Simulation summary

crystal	space group	case	functional	remark	result
bixbyite In2O3	Ia-3	Ga on In's site next to a vacancy of In, on the In site with 6 O neighbours at a mean 2.19 Å and the In site with 6 O neighbours at a mean 2.19 Å, net spin 1 μB at charge -2 and 0 μB at charge -3, in a metastable form at charge -3	DFT-r2SCAN	one charge is never the lowest (negative U); the host also self-traps holes; such values missed their lab check	emission width at 0 K (hole capture at charge -3) 0.31 eV
perovskite-type CaTiO3 co-doped on the Ti sublattice with 1 Zn and 2 Nb per 8 formula units	-	most stable configuration found, fully relaxed, P1 symmetry, pseudocubic a ≤ b ≤ c	PBEsol on r2SCAN+rVV10 geometries	this method missed its lab check	optical permittivity along a 5.79; optical permittivity along b 5.81; optical permittivity along c 5.70
monoclinic hafnium oxide	P2_1/c	pair made of a fluorine substitutional on oxygen and a titanium substitutional on hafnium (F_O–Ti_Hf), charge -1, spin 1, on the O site with 3 Hf at a mean 2.08 Å, about C1 symmetry, nucleus: Ti with 6 O at 2.13 to 2.34 Å and 1 F at 2.22 Å, part of the defect and with the most spin	PBEsol on HSE06 geometries	-	net spin on the atom (in its Voronoi cell) 1.441 electrons
wurtzite aluminum nitride	-	tin substitutional on aluminum (Sn_Al), charge 0, spin 1/2, about Cs symmetry, nucleus: Al with 4 N at 1.88 to 1.91 Å, 3.0 Å from the atom with the most spin, mean of 2 alike	DFT-HSE06	this charge is never the stable one; the isotropic part lacks core polarization	principal ²⁷Al hyperfine value (smallest in size) -7.79 MHz; principal ²⁷Al hyperfine value (middle in size) -11.4 MHz; principal ²⁷Al hyperfine value (largest in size) -11.6 MHz